DFT results

Ru6NbTa5 [C2/m], neutral V_Ru (next to 2 Nb, 5 Ru and 6 Ta), 24-atom cell, μi = μi(pure element) by SevenNet-l3i5 (machine-learned potential) -> E_f 2.0 eV
MnTa2 (001) surface [I4/mmm], film 4.8 angstroms in thickness by MS-B86bl (remark: doubtful: it includes the strain energy of another functional's geometry) -> surface energy σ 3.2 J/m^2